Crystal & Case & Functional & Remark & Total electron-impact ionization cross section at 50 eV [Å²] & Total electron-impact ionization cross section at 70 eV [Å²] & Total electron-impact ionization cross section at 100 eV [Å²] & Total electron-impact ionization cross section at 200 eV [Å²] & Total electron-impact ionization cross section at 500 eV [Å²] & Total electron-impact ionization cross section at 1000 eV [Å²] \\
\hline
gaseous Sr(allyl) & name: (allyl)strontium & binary-encounter-Bethe (BEB) theory on Hartree-Fock orbitals with an ωB97M-V threshold & not checked against measurements & 13.4 & 13.0 & 11.8 & 8.62 & 4.78 & 2.84 \\
gaseous MoCl3(PMe3)2 & name: trichlorobis(trimethylphosphine)molybdenum & binary-encounter-Bethe (BEB) theory on Hartree-Fock orbitals with an ωB97M-V threshold & not checked against measurements; Hartree-Fock's electronic state may differ from DFT's & 36.3 & 38.1 & 36.7 & 28.6 & 16.5 & 9.94 \\
gaseous ZrCl(NH2) & name: amidochlorozirconium & binary-encounter-Bethe (BEB) theory on Hartree-Fock orbitals with an ωB97M-V threshold & not checked against measurements; Hartree-Fock's electronic state may differ from DFT's; a ground state's spin is unsure & 10.7 & 11.0 & 10.4 & 8.09 & 4.67 & 2.81 \\
gaseous Mo(CO)2(CNMe) & name: dicarbonyl(methyl isocyanide)molybdenum & binary-encounter-Bethe (BEB) theory on Hartree-Fock orbitals with an ωB97M-V threshold & not checked against measurements; Hartree-Fock's electronic state may differ from DFT's & 17.4 & 18.5 & 18.2 & 14.8 & 8.87 & 5.43 \\
gaseous TiMeF & name: fluoro(methyl)titanium & binary-encounter-Bethe (BEB) theory on Hartree-Fock orbitals with an ωB97M-V threshold & not checked against measurements; Hartree-Fock's electronic state may differ from DFT's & 7.18 & 7.72 & 7.68 & 6.38 & 3.92 & 2.42 \\
gaseous ZrFCl & name: chlorofluorozirconium & binary-encounter-Bethe (BEB) theory on Hartree-Fock orbitals with an ωB97M-V threshold & not checked against measurements; its ionization threshold is unsure; Hartree-Fock's electronic state may differ from DFT's & 8.27 & 8.66 & 8.42 & 6.75 & 4.03 & 2.46 \\
gaseous HfO(OH) & name: hydroxooxohafnium & binary-encounter-Bethe (BEB) theory on Hartree-Fock orbitals with an ωB97M-V threshold & not checked against measurements; Hartree-Fock's electronic state may differ from DFT's & 7.27 & 7.72 & 7.63 & 6.28 & 3.83 & 2.36 \\
gaseous RhCp(CO)(SMe2) & name: carbonyl(cyclopentadienyl)(dimethyl sulfide)rhodium & binary-encounter-Bethe (BEB) theory on Hartree-Fock orbitals with an ωB97M-V threshold & not checked against measurements; Hartree-Fock's electronic state may differ from DFT's & 26.5 & 28.2 & 27.7 & 22.3 & 13.2 & 8.05 \\